A surface Co atom (bonded to 9 Co, and to O of the adsorbate; 0.1 Å above the adsorbate-free surface's top heavy atom) beside intact adsorbed H2O2 on bare (0001)-oriented cobalt surface (coverage = 1.19/nm2) was studied in PBEsol ΔSCF on r2SCAN+rVV10 geometries (remark: its calibration, in a metal, may not carry over; at best metastable, as a reacted form is lower; about the mean of a spin-split line), where its Co 2p3/2 core-level binding energy relative to E$_F$ (calibrated against one experimental peak) equals 778.24 eV.